Simulation summary

Compound & Symmetry & Method & Net magnetic moment [μB per atom] \\
\hline
orthorhombic CaFeRh₂B₂ & Cmmm & DFT (PBE) & 0.00 \\
orthorhombic CaY₂ZrO₆ & Ibca & r2SCAN meta-GGA & 0.00 \\
monoclinic K₆Fe₂Ge₅As₇ & Cm & r2SCAN meta-GGA & 0.00 \\
cubic nickel dioxide & Pa3̄ & r²SCAN+rVV10 & 0.00 \\
orthorhombic magnesium selenite & Pnma & r²SCAN+rVV10 & 0.00 \\
monoclinic cobalt oxide hydroxide & P2₁/c & r²SCAN+U+rVV10 & 0.00 \\
K2BaMnS4 & I-42m & DFT (PBE) & 0.00 \\
cubic KTlGe₂I₆ & Fm3̄m & r2SCAN meta-GGA & 0.00 \\
orthorhombic cesium tin fluoride & Cmcm & r²SCAN+rVV10 & 0.00 \\
tetragonal MgV₂O₄ & I4₁/a & r²SCAN+U & 0.00 \\
NbVF6 & I4/m & DFT (PBE) & 0.00 \\
orthorhombic SrCuScS₃ & Cmcm & HSEsol & 0.00 \\
phase II potassium nitrate & - & DFT (PBE) & 0.00 \\
monoclinic MgMn₄O₈ & Cm & r2SCAN meta-GGA & 0.00 \\
TaMnCo2As2 & Pmn21 & DFT (PBE) & 0.65 \\
orthorhombic Ac₂HfSeS₄ & Pmc2₁ & r²SCAN+rVV10 & 0.00 \\